Task: estimate the SevenNet-l3i5 (machine-learned potential) result for orthorhombic ordered PbZr₀.₅Ti₀.₅O₃ (Amm2).
Answer: enthalpy of formation -2.37 eV atom⁻¹